Simulation summary

Task: estimate the r2SCAN+rVV10 result for a superlattice of alternating (100) layers of anatase TiO$_{2}$ and ZrO$_{2}$ (2/2 period, free-standing, P2/c, a, b, c of the ideal anatase parent cell) (remark: not checked against measurements).
Answer: lattice parameter a 3.858 angstrom, b-axis lattice constant 3.938 angstrom, c-axis lattice constant 10.183 angstrom, V$_{cell}$/Z 38.67 Å³ and largest absolute difference between a cell angle and 90° 0.8 °

Task: estimate the DFT (PBEsol) result for polar orthorhombic (Pca21) Hf0.5Zr0.5O2 with N on 3.12% of the anion sites and compensating vacancies on 1.56% of the O sites ((001) film at 0% biaxial strain, one quasi-random Hf16Zr16O61N2 cell) (remark: not checked against measurements).
Answer: lattice parameter a 5.239 angstrom